First-principles data

## Ta₂WSn(2 1 1) slab (P4₂/mmc)
r²SCAN results
E_vac − EF: 4.11 eV

## Ta₄VSi₃(1 0 0) slab (I4/mcm)
r²SCAN results
E_vac − EF: 4.46 eV

## Sc2OsZn (Fm-3m), (110) surface
r²SCAN+rVV10 results
E_vac − EF: 3.91 eV

## NdScSi (I4/mmm), (001) surface
r²SCAN results
E_vac − EF: 2.43 eV

## Ti2BN (Cmcm), (111) surface
r²SCAN results
E_vac − EF: 3.60 eV

## Th₃Ga₂(2 0 1) slab (P4/mbm)
r²SCAN results
E_vac − EF: 3.54 eV

## Sr₄Nb₃O₁₀(0 0 1) slab (I4/mmm)
r²SCAN results
E_vac − EF: 2.08 eV

## Sc₄Ga₂O(0 0 1) slab (I4/mmm)
r²SCAN+rVV10 results
E_vac − EF: 3.46 eV